{"formula": "TiScSr2O6", "sg": "C2/m", "xc": "DFT (r2SCAN)", "density [g/cm³]": 4.73}
{"formula": "Sr11Ga4Sn3", "sg": "Fm-3m", "xc": "DFT (r2SCAN)", "density [g/cm³]": 4.16}
{"formula": "PdNiLa2Sb2", "sg": "P-6m2", "xc": "DFT (r2SCAN)", "density [g/cm³]": 7.67}
{"formula": "CaGeP2", "sg": "I-42d", "xc": "DFT (r2SCAN)", "density [g/cm³]": 3.14}
{"formula": "NiTbSb2", "sg": "P4/nmm", "xc": "DFT (r2SCAN)", "density [g/cm³]": 8.60}
{"formula": "CaMnTiP3O12", "sg": "Cc", "xc": "r2SCAN+U", "density [g/cm³]": 3.09}
{"formula": "C5H9N2O8Tb", "sg": "C222_1", "xc": "r2SCAN+rVV10", "density [g/cm³]": 2.48}
{"formula": "Ni6Y2B", "sg": "Fm-3m", "xc": "DFT (r2SCAN)", "density [g/cm³]": 7.65}
{"formula": "Ba3GeO", "sg": "I4/mcm", "xc": "r2SCAN+rVV10", "density [g/cm³]": 5.47}
{"formula": "NiYCaS3", "sg": "Cmcm", "xc": "DFT (r2SCAN)", "remark": "elastically unstable", "density [g/cm³]": 3.85}
{"formula": "Ag2SbSe2S", "sg": "Cmc2_1", "xc": "r2SCAN+rVV10", "density [g/cm³]": 5.95}
{"formula": "AlNi6Co", "sg": "P4/mmm", "xc": "DFT (r2SCAN)", "density [g/cm³]": 8.42}
{"formula": "CaSr4Ba3", "sg": "Immm", "xc": "DFT (r2SCAN)", "density [g/cm³]": 2.84}
{"formula": "HfAg2F6", "sg": "P4_2/mnm", "xc": "DFT (r2SCAN)", "density [g/cm³]": 5.62}
{"formula": "Zn4Cu2Pd", "sg": "I4/mmm", "xc": "DFT (r2SCAN)", "remark": "elastically unstable", "density [g/cm³]": 8.19}
{"formula": "ZnRhSc4", "sg": "F-43m", "xc": "DFT (r2SCAN)", "density [g/cm³]": 4.78}